Simulation summary

ZnPt5P (P4/mmm) was studied in r2SCAN meta-GGA, where its density equals 16.96 g/cc, its average nearest-neighbour interatomic distance equals 2.519 Å, its a-axis lattice constant equals 3.888 Å, its unit-cell parameter c equals 6.945 Å and its average distance from the Zn site to its 12 nearest neighbors equals 2.785 Å. ZnPdNiIn (F-43m) was studied in r2SCAN meta-GGA, where its density equals 9.770 g/cc, its average nearest-neighbour interatomic distance equals 2.671 Å, its a-axis lattice constant equals 6.169 Å and its average distance from the Zn site to its 8 nearest neighbors equals 2.671 Å. Within r2SCAN meta-GGA, Sc3CoAl3Ga2 (P-62m) is found to have a density of 4.503 g/cc, an average nearest-neighbour interatomic distance of 2.604 Å, an a-axis lattice constant of 6.607 Å, a unit-cell parameter c of 4.040 Å and an average distance from the Ga site to its 9 nearest neighbors of 2.763 Å. the Ca-Zn-Y compound Ca2ZnY (P4mm) was studied in r2SCAN meta-GGA, where its density equals 3.075 g/cc, its average nearest-neighbour interatomic distance equals 3.233 Å, its a-axis lattice constant equals 3.652 Å, its unit-cell parameter c equals 9.492 Å and its average distance from the Zn site to its 12 nearest neighbors equals 3.296 Å. CaGa2O4 (monocalcium gallate) (Fd-3m) was studied in r2SCAN meta-GGA, where its density equals 4.932 g/cc, its average nearest-neighbour interatomic distance equals 2.043 Å, its a-axis lattice constant equals 8.688 Å and its average distance from the Ca site to its 4 nearest neighbors equals 2.160 Å. Within r2SCAN meta-GGA, the calcium indium gallium telluride Ca2In3GaTe8 (Pm) is found to have a density of 5.260 g/cc, an average nearest-neighbour interatomic distance of 2.822 Å, an a-axis lattice constant of 6.754 Å, a cell parameter along the b axis of 11.63 Å, a unit-cell parameter c of 6.831 Å and an interaxial angle β in the conventional cell of 116.9 °. Within r2SCAN meta-GGA, the W-Cu-Ir-Rh compound WCuIrRh (I-4m2) is found to have a density of 16.32 g/cc, an average nearest-neighbour interatomic distance of 2.663 Å, an a-axis lattice constant of 3.902 Å, a unit-cell parameter c of 7.251 Å and an average distance from the Cu site to its 12 nearest neighbors of 2.695 Å. the Hf-Pt-Ag compound Hf4PtAg (P4/mmm) was studied in r2SCAN meta-GGA, where its density equals 14.13 g/cc, its average nearest-neighbour interatomic distance equals 2.929 Å, its a-axis lattice constant equals 3.266 Å, its unit-cell parameter c equals 11.20 Å and its average distance from the Ag site to its 8 nearest neighbors equals 2.997 Å. Al7P4SbAs2 (P1) was studied in r2SCAN meta-GGA, where its density equals 3.109 g/cc, its average nearest-neighbour interatomic distance equals 2.404 Å, its a-axis lattice constant equals 6.892 Å, its cell parameter along the b axis equals 6.893 Å, its unit-cell parameter c equals 6.896 Å and its mean bond length at the Sb site for 4-fold coordination equals 2.616 Å. Within r2SCAN meta-GGA, the Y-Pt-Zn compound Y3PtZn2 (P-3m1) is found to have a density of 7.470 g/cc, an average nearest-neighbour interatomic distance of 3.010 Å, an a-axis lattice constant of 4.976 Å, a unit-cell parameter c of 6.143 Å and an average distance from the Y site to the atoms in its nearest-neighbour shell of 3.208 Å. the thallium strontium lead bromide Tl2SrPbBr6 (R3) was studied in r2SCAN meta-GGA, where its density equals 5.037 g/cc, its average nearest-neighbour interatomic distance equals 3.093 Å, its a-axis lattice constant equals 8.141 Å, its unit-cell parameter c equals 20.39 Å, its mean bond length at the Pb site for 6-fold coordination equals 3.034 Å and its mean bond length at the Sr site for 6-fold coordination equals 3.046 Å. InBiO4 (C2/c) was studied in r2SCAN meta-GGA, where its density equals 8.508 g/cc, its average nearest-neighbour interatomic distance equals 2.095 Å, its a-axis lattice constant equals 7.250 Å, its cell parameter along the b axis equals 11.17 Å, its unit-cell parameter c equals 5.153 Å and its interaxial angle β in the conventional cell equals 133.5 °. Within DFT (PBEsol), Ag3LiS2 (R-3m) is found to have a density of 4.741 g/cc, an average nearest-neighbour interatomic distance of 2.319 Å, an a-axis lattice constant of 6.633 Å, a unit-cell parameter c of 10.88 Å and an average distance from the Li site to its 2 nearest neighbors of 2.318 Å. Within r2SCAN meta-GGA, the ruthenium zirconium germanide Ru4Zr3Ge (Im-3m) is found to have a density of 9.603 g/cc, an average nearest-neighbour interatomic distance of 2.762 Å, an a-axis lattice constant of 6.379 Å, a mean bond length at the Ge site for 8-fold coordination of 2.762 Å and a mean bond length at the Zr site for 8-fold coordination of 2.762 Å. the Ti-Mo-Ga compound Ti2MoGa (Fm-3m) was studied in r2SCAN meta-GGA, where its density equals 6.944 g/cc, its average nearest-neighbour interatomic distance equals 2.728 Å, its a-axis lattice constant equals 6.300 Å and its average distance from the Ga site to its 8 nearest neighbors equals 2.728 Å. Within r2SCAN meta-GGA, PbSi2Ge (Cm) is found to have a density of 5.540 g/cc, an average nearest-neighbour interatomic distance of 2.458 Å, an a-axis lattice constant of 13.75 Å, a cell parameter along the b axis of 4.134 Å, a unit-cell parameter c of 7.183 Å and an interaxial angle β in the conventional cell of 99.38 °. Within r2SCAN meta-GGA, Lu2InGe (Amm2) is found to have a density of 9.443 g/cc, an average nearest-neighbour interatomic distance of 2.854 Å, an a-axis lattice constant of 4.031 Å, a cell parameter along the b axis of 4.331 Å, a unit-cell parameter c of 10.82 Å and an average distance from the Lu site to its 7 nearest neighbors of 3.078 Å. WNbRuCu (P2/m) was studied in r2SCAN meta-GGA, where its density equals 12.45 g/cc, its average nearest-neighbour interatomic distance equals 2.726 Å, its a-axis lattice constant equals 4.676 Å, its cell parameter along the b axis equals 2.827 Å, its unit-cell parameter c equals 4.708 Å and its interaxial angle β in the conventional cell equals 109.0 °. In the lab, MnSi2 (tetragonal) shows a density of 5.24 g/cm³. MnSi2 (manganese disilicide) (P6222) was studied in r2SCAN meta-GGA, where its density equals 5.363 g/cc, its average nearest-neighbour interatomic distance equals 2.464 Å, its a-axis lattice constant equals 4.322 Å, its unit-cell parameter c equals 6.380 Å and its average distance from the Mn site to its 10 nearest neighbors equals 2.483 Å. TlCaSeCl (R3m) was studied in r2SCAN+rVV10, where its density equals 5.093 g/cc, its average nearest-neighbour interatomic distance equals 2.895 Å, its a-axis lattice constant equals 4.151 Å, its unit-cell parameter c equals 23.52 Å and its average distance from the Cl site to its 3 nearest neighbors equals 2.812 Å. Within r2SCAN meta-GGA, the cadmium zinc telluride CdZn2Te3 (P3m1) is found to have a density of 5.636 g/cc, an average nearest-neighbour interatomic distance of 2.680 Å, an a-axis lattice constant of 4.407 Å, a unit-cell parameter c of 21.93 Å and an average distance from the Te site to its 4 nearest neighbors of 2.715 Å. As measured, ZrO2 (phase not stated) has a density of 5.8 g/cm³ (ceramic, 298 K). ZrO2 (zirconium oxide) (C2/m) was studied in HSE06 hybrid DFT, where its density equals 4.633 g/cc, its average nearest-neighbour interatomic distance equals 2.000 Å, its a-axis lattice constant equals 13.22 Å, its cell parameter along the b axis equals 3.978 Å, its unit-cell parameter c equals 7.027 Å and its interaxial angle β in the conventional cell equals 107.1 °. Within r2SCAN meta-GGA, GaAlAsN (P3m1) is found to have a density of 4.653 g/cc, an average nearest-neighbour interatomic distance of 2.059 Å, an a-axis lattice constant of 3.586 Å, a unit-cell parameter c of 5.948 Å and an average distance from the N site to its 4 nearest neighbors of 2.076 Å. Ti2S4Br3Cl (P1) was studied in r2SCAN+D3(BJ), where its density equals 3.540 g/cc, its average nearest-neighbour interatomic distance equals 2.315 Å, its a-axis lattice constant equals 6.490 Å, its cell parameter along the b axis equals 6.532 Å, its unit-cell parameter c equals 6.948 Å and its mean bond length at the Ti site for 8-fold coordination equals 2.553 Å.